PBEsol predicts that Ag2AsS3 (space group Cm) has a DOS within ~0.4 eV of EF of 0.394 states/eV per atom.

LDA predicts that PbCuAsF (space group P4/nmm) has a DOS within ~0.4 eV of EF of 0.333 states/eV per atom.

HSE06 predicts that a bismuth dopant on a sulfur site (BiS) (site 7 of 7) in W3SnS7Se (space group P3m1) (sublattice concentration 1/21) has a DOS within ~0.4 eV of EF of 0.144 states/eV per atom.

r²SCAN predicts that a neutral cobalt vacancy (VCo) in MnCoZn2 (space group P4mm) (cell size N_atoms = 32) has a DOS within ~0.4 eV of EF of 0.516 states/eV per atom, a spin polarization ratio near the Fermi energy of -23.14 %, a total spin magnetic moment of the cell of 8.539 μB and a largest local magnetic moment (spin contribution) of 3.961 μB.

PBEsol gives a silicon dopant on a gallium site (SiGa) in Zr3Ru4Ga (space group R-3m) (sublattice concentration 1/4) a DOS within ~0.4 eV of EF of 0.358 states/eV per atom.

HSE06 predicts that a zinc dopant on an aluminum site (ZnAl) (next to 6 Al, 2 Mo, 2 Rh and 2 W) in WMoRhAl5 (space group P4/mmm) (sublattice concentration 1/20) has a DOS within ~0.4 eV of EF of 0.521 states/eV per atom.

PBEsol predicts that Ti4C2AsP (space group P-6m2) has a DOS within ~0.4 eV of EF of 0.520 states/eV per atom.

SOGGA predicts that the neutral zinc self-interstitial (Zn_{i}) in La2Pd5Zn2 (space group P4/mmm) (cell size N_atoms = 36) has a DOS within ~0.4 eV of EF of 0.414 states/eV per atom.

r2SCAN+rVV10 gives Sc8As4S3 (space group C2/m) a DOS within ~0.4 eV of EF of 0.402 states/eV per atom.

PBEsol predicts that a tungsten dopant on a molybdenum site (WMo) in SnMoO4 (space group I41md) (sublattice concentration 1/4) (remark: not the ground state) has a DOS within ~0.4 eV of EF of 0.316 states/eV per atom, a spin polarization ratio near the Fermi energy of 20.27 %, a total spin magnetic moment of the cell of 6.727 μB and a largest local magnetic moment (spin contribution) of 1.316 μB.

HISS predicts that a mercury dopant on a magnesium site (HgMg) in Mg2WPd9 (space group P4/mmm) (sublattice concentration 1/8) has a DOS within ~0.4 eV of EF of 0.327 states/eV per atom.

HSE06 predicts that AuAg2 (space group Fddd) has a DOS within ~0.4 eV of EF of 0.243 states/eV per atom.

LDA predicts that TiNbMoAl5 (space group P4/mmm) has a DOS within ~0.4 eV of EF of 0.633 states/eV per atom.

PBEsol gives SrAuBi (space group F-43m) a DOS within ~0.4 eV of EF of 0.148 states/eV per atom.

HSE06 gives EuCuSb (space group P63/mmc) a DOS within ~0.4 eV of EF of 0.072 states/eV per atom, a spin polarization ratio near the Fermi energy of 77.10 % and a largest local magnetic moment (spin contribution) of 6.990 μB.

r2SCAN+SOC gives a carbon dopant on a phosphorus site (CP) in YCo2P2 (space group P-3m1) (sublattice concentration 1/12) a DOS within ~0.4 eV of EF of 0.640 states/eV per atom.

r²SCAN gives a neutral phosphorus vacancy (VP) in LaIrSiP (space group P4/nmm) (cell size N_atoms = 32) a DOS within ~0.4 eV of EF of 0.346 states/eV per atom.

PBEsol gives In substituting for Ga (site 1 of 3) in La2Au3ZnGa4 (space group P-4m2) (1 in 16) a DOS within ~0.4 eV of EF of 0.468 states/eV per atom.

rev-vdW-DF2 gives HfTa3C2As2 (space group P3m1) a DOS within ~0.4 eV of EF of 0.266 states/eV per atom.

HSE06 predicts that a neutral titanium-on-zirconium antisite defect (TiZr) in ordered Zr0.5Ti1.5N (space group Amm2) (cell size N_atoms = 24) has a DOS within ~0.4 eV of EF of 0.375 states/eV per atom.

HISS gives a neutral zirconium vacancy (VZr) (site 1 of 3) in Zr3Ta2Ti3Si8 (space group Pm) (cell size N_atoms = 32) a DOS within ~0.4 eV of EF of 0.308 states/eV per atom.

HISS gives an yttrium dopant on a lanthanum site (YLa) (site 2 of 2) in La6PSb5 (space group C2/m) (sublattice concentration 1/18) a DOS within ~0.4 eV of EF of 0.084 states/eV per atom.

rMS-RPBEl predicts that a neutral Ir-on-Mo antisite (site 2 of 3) in V6Mo5Ir (space group Immm) (24-atom cell) has a DOS within ~0.4 eV of EF of 0.566 states/eV per atom.

optB88-vdW predicts that a neutral barium vacancy (VBa) in BaPd2SnSb (space group P4/nmm) (cell size N_atoms = 30) has a DOS within ~0.4 eV of EF of 0.554 states/eV per atom.